First-principles data

r²SCAN+rVV10 gives a substrate-free ZrO₂ film with a thickness of 6 cation layers, cut parallel to the (001) plane of the polar Pca21 crystal (polar axis c, with 1 × (O²⁻ added on the positive face and O²⁻ taken off on the negative face) per 27 Å² cell, faces named by its polarization as cut) (remark: not checked against measurements; the film left that phase as it relaxed, and what it became depends on the search) an excess normal force per unit width per face along the 5.06 Å cell edge (positive in tension) of 0.20 N/m, a surface excess stress per side of the slab, at right angles to the 5.06 Å cell axis (negative if compressive) of 2.77 N/m and an absolute off-diagonal in-plane component of the excess stress tensor per face, with one axis along the 5.06 Å cell edge of 1.48 N/m.